Crystal & Theory & Result \\
\hline
adsorbed CH3NHCH2CH on Ni(111) & rev-vdW-DF2 & shortest interfacial C–Ni bond, adsorbate C to surface Ni 1.90 Å; shortest interfacial N–Ni bond, adsorbate N to surface Ni 2.04 Å; length of the C–H bond in the adsorbed state 1.15 Å; C–C bond length in the adsorbate 1.52 Å; maximum C-N bond length within the adsorbate 1.49 Å \\
SiHCH2CHCH2/δ-Ni2Si(100) (Ni-terminated, axes b < a < c) & rev-vdW-DF2 & shortest interfacial C–Ni bond, adsorbate C to surface Ni 2.04 Å; shortest interfacial Si–Ni bond, adsorbate Si to surface Ni 2.23 Å; shortest silicon-silicon bond from adsorbate to surface 2.82 Å; shortest interfacial H–Ni bond, adsorbate H to surface Ni 1.65 Å; maximum C–C bond distance in the adsorbate 1.51 Å; length of the C–Si bond in the adsorbed state 1.93 Å \\